1. Zr3IrGa5 (#189): r2SCAN room-temperature resistivity 51.4 micro-ohm cm
2. Cu3In2 (#164): PBEsol room-temperature resistivity 6.6 micro-ohm cm
3. Ta2NbWC3 (#160): PBEsol room-temperature resistivity 36.4 micro-ohm cm
4. TiCu2Ga (#123): r2SCAN room-temperature resistivity 27.1 micro-ohm cm
5. PdAu2Zn (#99): r2SCAN room-temperature resistivity 5.8 micro-ohm cm
6. ScZrNi4Ga2 (#187), in the LaZrNi4Ga2 lattice: r2SCAN room-temperature resistivity 33.9 micro-ohm cm
7. TaVMoP3 (Cm): r2SCAN room-temperature resistivity 25.7 micro-ohm cm
8. Ca2PtP (#38): PBEsol room-temperature resistivity 66.4 micro-ohm cm
9. MgScCu2 (#225): r2SCAN room-temperature resistivity 13.6 micro-ohm cm
10. BaAgAl2Si (#44): PBEsol room-temperature resistivity 21.8 micro-ohm cm
11. Zr5TiN6 (#187): r2SCAN room-temperature resistivity 21.7 micro-ohm cm
12. Nb5C2N3 (P-6m2): PBEsol room-temperature resistivity 19.0 micro-ohm cm
13. Nb4Mo (I4/m): r2SCAN room-temperature resistivity 17.5 micro-ohm cm
14. TaZrCN (#160): r2SCAN room-temperature resistivity 20.2 micro-ohm cm
15. Ca3YAl8 (#156): PBEsol room-temperature resistivity 24.9 micro-ohm cm
16. Ta2Nb2CN (P-3m1): r2SCAN room-temperature resistivity 18.7 micro-ohm cm
17. Ti3Ni3GeSi2 (#189), in the Ti3Pd3GeSi2 lattice: r2SCAN (remark: doubtful) room-temperature resistivity 177.9 micro-ohm cm
18. Ta2TiN3 (#38): r2SCAN room-temperature resistivity 45.5 micro-ohm cm
19. WMoAl10 (#149): r2SCAN room-temperature resistivity 11.6 micro-ohm cm
20. SrZrPt2 (#123): PBEsol room-temperature resistivity 17.0 micro-ohm cm
21. Ir4RhAl5 (#83): r2SCAN room-temperature resistivity 5.5 micro-ohm cm
22. Ru5Al (#189), in the Cu5Al lattice: r2SCAN room-temperature resistivity 30.9 micro-ohm cm
23. Sn2GeSi (#8): PBEsol room-temperature resistivity 14.7 micro-ohm cm
24. L12 NbZn3: r2SCAN room-temperature resistivity 11.6 micro-ohm cm